Simulation summary

With PET-MAD-S 1.6 (machine-learned potential), we obtain for Sr2LiAgTe2F2 [P-4m2] an enthalpy of mixing ΔH_mix from the P4/nmm end members SrLiTeF and SrAgTeF of 1.937 meV atom⁻¹.